DFT results

In<sub>3</sub>Pt<sub>4</sub>CaSr<sub>2</sub> (space group P-4m2) / r²SCAN / ΔE<sub>f</sub>: -0.81 eV per atom
In7Ga3Sn2 (space group P2/m) / r²SCAN / ΔE<sub>f</sub>: 0.08 eV per atom
C10H12Br4N2Pb (space group C2/m) / r2SCAN+rVV10 / ΔE<sub>f</sub>: -0.24 eV per atom
Al<sub>9</sub>La<sub>3</sub>Ge<sub>2</sub> (space group Immm) / r²SCAN / ΔE<sub>f</sub>: -0.37 eV per atom